{"formula": "amorphous multicomponent oxide with In, Ga and Zn cations in a mole ratio of 3:1:2", "case": "In atom (bonded to 6 O; 3.69 Å from the defect) at interstitial H (charge -1; as H on metal; nearest metals Zn at 1.8 Å, In at 1.9 Å, In at 2.8 Å, Zn at 3.1 Å and Ga at 3.3 Å)", "xc": "LAK on r²SCAN geometries", "remark": "such values missed their lab check, which had only other elements; a learned potential made the glass; usually not the lowest form at this charge", "indium-115 quadrupolar coupling C_Q [MHz]": 93}
{"formula": "amorphous multicomponent oxide with In, Ga and Zn cations in a mole ratio of 2:1:2", "case": "In atom (bonded to 5 O; 3.41 Å from the defect) at interstitial H (charge +1; as a hydroxyl; nearest metals In at 2.5 Å, Zn at 2.7 Å, In at 2.8 Å, Ga at 2.9 Å and In at 3.1 Å)", "xc": "LAK on r²SCAN geometries", "remark": "such values missed their lab check, which had only other elements; a learned potential made the glass", "indium-115 quadrupolar coupling C_Q [MHz]": 179}
{"formula": "low-density a-InGaZnO₄ model with ρ = 4.75 g·cm⁻³", "case": "In atom (with a share of the trapped electrons; neighbours O at 2.12, 2.17, 2.20 and 2.57 Å; nearest metal Ga at 2.95 Å; 1.68 Å from the defect) at an O vacancy (charge 0; the missing O was bonded to 1 In, 1 Ga and 1 Zn; nearest metals In at 1.7 Å, Ga at 1.7 Å, Zn at 2.4 Å, Ga at 3.0 Å and Zn at 3.7 Å)", "xc": "LAK on r²SCAN geometries", "remark": "such values missed their lab check, which had only other elements; a learned potential made the glass", "indium-115 quadrupolar coupling C_Q [MHz]": -257, "EFG tensor asymmetry": 0.33}
{"formula": "indium zinc oxide (amorphous, 1 In per 3 Zn)", "case": "In atom (bonded to 6 O; 3.89 Å from the defect) at an O vacancy (charge +2; the missing O was bonded to 1 In and 3 Zn; nearest metals Zn at 2.1 Å, In at 2.2 Å, Zn at 2.3 Å, Zn at 2.4 Å and In at 3.4 Å)", "xc": "LAK on r²SCAN geometries", "remark": "such values missed their lab check, which had only other elements; a learned potential made the glass; includes a lasting rearrangement of the glass", "indium-115 quadrupolar coupling C_Q [MHz]": -118}
{"formula": "indium zinc oxide (amorphous, 1 In per 1 Zn)", "case": "In atom (bonded to 6 O; 3.64 Å from the defect) at interstitial H (charge -1; as a hydroxyl; nearest metals Zn at 2.0 Å, In at 2.4 Å, In at 2.7 Å, In at 2.7 Å and In at 3.0 Å)", "xc": "HSE06 on r²SCAN geometries", "remark": "such values missed their lab check, which had only other elements; a learned potential made the glass; metals trap two of the electrons, and in HSE06 such forms are almost never as stable as charge +1", "indium-115 quadrupolar coupling C_Q [MHz]": -128}
{"formula": "amorphous multicomponent oxide with In, Ga and Zn cations in a mole ratio of 2:1:3", "case": "In atom (bonded to 6 O; 2.74 Å from the defect) (the lower in coupling of 2 such) at interstitial H (charge -1; as a hydroxyl; nearest metals Zn at 2.4 Å, Ga at 2.5 Å, In at 2.7 Å, In at 2.7 Å and In at 2.7 Å)", "xc": "r2SCAN meta-GGA", "remark": "such values missed their lab check, which had only other elements; a learned potential made the glass; metals trap two of the electrons, and in HSE06 such forms are almost never as stable as charge +1; includes a lasting rearrangement of the glass", "indium-115 quadrupolar coupling C_Q [MHz]": -207, "EFG tensor asymmetry": 0.61}
{"formula": "amorphous multicomponent oxide with In, Ga and Zn cations in a mole ratio of 4:2:3", "case": "In atom (bonded to 5 O; 3.60 Å from the defect) at an O vacancy holding one H (charge -1; as H on metal; the missing O was bonded to 1 In, 1 Ga and 1 Zn; nearest metals Ga at 1.4 Å, In at 1.8 Å, Zn at 2.2 Å, In at 3.2 Å and Zn at 3.3 Å)", "xc": "r2SCAN meta-GGA", "remark": "such values missed their lab check, which had only other elements; a learned potential made the glass; it may ionize in a larger cell; metals trap two of the electrons, and in HSE06 such forms are almost never as stable as charge +1", "indium-115 quadrupolar coupling C_Q [MHz]": 202, "EFG tensor asymmetry": 0.57}
{"formula": "amorphous multicomponent oxide with In, Ga and Zn cations in a mole ratio of 5:1:3", "case": "In atom (bonded to 5 O; 2.66 Å from the defect) at an O vacancy holding one H (charge +1; as H on metal; the missing O was bonded to 3 In and 1 Zn; nearest metals In at 2.0 Å, In at 2.2 Å, Zn at 2.2 Å, In at 2.7 Å and In at 3.5 Å)", "xc": "LAK on r²SCAN geometries", "remark": "such values missed their lab check, which had only other elements; a learned potential made the glass", "indium-115 quadrupolar coupling C_Q [MHz]": -45}
{"formula": "indium gallium oxide (amorphous, 1 In per 2 Ga)", "case": "In atom (with a share of the trapped electrons; neighbours O at 2.07, 2.08, 2.11 and 2.19 Å; nearest metal In at 3.15 Å; 3.18 Å from the defect) at interstitial H (charge -1; as a hydroxyl; nearest metals In at 2.4 Å, In at 2.7 Å, In at 2.7 Å, In at 2.8 Å and In at 3.0 Å)", "xc": "HSE06 on r²SCAN geometries", "remark": "such values missed their lab check, which had only other elements; a learned potential made the glass; it may ionize in a larger cell; metals trap two of the electrons, and in HSE06 such forms are almost never as stable as charge +1; includes a lasting rearrangement of the glass", "indium-115 quadrupolar coupling C_Q [MHz]": -233, "EFG tensor asymmetry": 0.46}
{"formula": "amorphous In-Ga-Zn oxide (In:Ga:Zn = 10:1:1)", "case": "In atom (bonded to 5 O; 2.67 Å from the defect) at interstitial H (charge -1; as H on metal; nearest metals In at 1.8 Å, In at 2.7 Å, In at 2.7 Å, In at 3.1 Å and In at 3.1 Å)", "xc": "r2SCAN meta-GGA", "remark": "such values missed their lab check, which had only other elements; a learned potential made the glass; usually not the lowest form at this charge", "indium-115 quadrupolar coupling C_Q [MHz]": 222, "EFG tensor asymmetry": 0.68}
{"formula": "amorphous multicomponent oxide with In, Ga and Zn cations in a mole ratio of 3:1:1", "case": "In atom (bonded to 5 O; 3.55 Å from the defect) at an O vacancy holding two H (charge 0; as two H on metals; the missing O was bonded to 2 In and 2 Zn; nearest metals Zn at 1.9 Å, In at 2.2 Å, Zn at 2.5 Å, In at 2.5 Å and Zn at 3.0 Å)", "xc": "r2SCAN meta-GGA", "remark": "such values missed their lab check, which had only other elements; a learned potential made the glass", "indium-115 quadrupolar coupling C_Q [MHz]": 144, "EFG tensor asymmetry": 0.15}
{"formula": "amorphous multicomponent oxide with In, Ga and Zn cations in a mole ratio of 2:1:1", "case": "In atom (bonded to 7 O; to 6 O without the defect; 2.71 Å from the defect) at interstitial H (charge -1; as a hydroxyl; nearest metals Ga at 2.4 Å, In at 2.7 Å, In at 2.7 Å, In at 2.8 Å and In at 2.8 Å)", "xc": "HSE06 on r²SCAN geometries", "remark": "such values missed their lab check, which had only other elements; a learned potential made the glass; metals trap two of the electrons, and in HSE06 such forms are almost never as stable as charge +1", "indium-115 quadrupolar coupling C_Q [MHz]": -151}
{"formula": "amorphous In2O3", "case": "In atom (bonded to 6 O at 2.13 to 2.29 Å), defect-free, quenched sample 1", "xc": "HSE06 on r²SCAN geometries", "remark": "such values missed their lab check, which had only other elements; a learned potential made the glass", "indium-115 quadrupolar coupling C_Q [MHz]": 162}
{"formula": "indium gallium oxide (amorphous, 3 In per 1 Ga)", "case": "In atom (bonded to 5 O; to 6 O without the defect; 3.44 Å from the defect) at interstitial H (charge -1; as H on metal; nearest metals In at 1.9 Å, In at 2.0 Å, Ga at 3.0 Å, In at 3.1 Å and In at 3.4 Å)", "xc": "r2SCAN meta-GGA", "remark": "such values missed their lab check, which had only other elements; a learned potential made the glass; usually not the lowest form at this charge; includes a lasting rearrangement of the glass", "indium-115 quadrupolar coupling C_Q [MHz]": -294, "EFG tensor asymmetry": 0.47}
{"formula": "amorphous multicomponent oxide with In, Ga and Zn cations in a mole ratio of 4:1:1", "case": "In atom (neighbours O at 2.03, 2.06, 2.06 and 2.11 Å; nearest metal Zn at 3.15 Å; 2.37 Å from the defect) at an O vacancy (charge +2; the missing O was bonded to 3 In and 1 Ga; nearest metals In at 2.2 Å, In at 2.4 Å, Ga at 2.6 Å, In at 2.8 Å and In at 3.8 Å)", "xc": "r2SCAN meta-GGA", "remark": "such values missed their lab check, which had only other elements; a learned potential made the glass; the sign means little, as η is near 1", "indium-115 quadrupolar coupling C_Q [MHz]": -204, "EFG tensor asymmetry": 1}
{"formula": "amorphous In-Ga-Zn oxide (In:Ga:Zn = 5:1:6)", "case": "In atom (bonded to 5 O; 3.37 Å from the defect) at interstitial H (charge -1; as H on metal; nearest metals In at 1.8 Å, Zn at 2.2 Å, Zn at 2.5 Å, Zn at 3.2 Å and In at 3.3 Å)", "xc": "r2SCAN meta-GGA", "remark": "such values missed their lab check, which had only other elements; a learned potential made the glass; usually not the lowest form at this charge", "indium-115 quadrupolar coupling C_Q [MHz]": 216, "EFG tensor asymmetry": 0.65}
{"formula": "amorphous multicomponent oxide with In, Ga and Zn cations in a mole ratio of 1:2:1", "case": "In atom (bonded to 5 O; to 6 O without the defect; 3.91 Å from the defect) at an O vacancy (charge 0; the missing O was bonded to 3 Ga; nearest metals Ga at 1.5 Å, Ga at 1.7 Å, Ga at 2.6 Å, Ga at 3.4 Å and Zn at 3.4 Å)", "xc": "LAK on r²SCAN geometries", "remark": "such values missed their lab check, which had only other elements; a learned potential made the glass", "indium-115 quadrupolar coupling C_Q [MHz]": 190}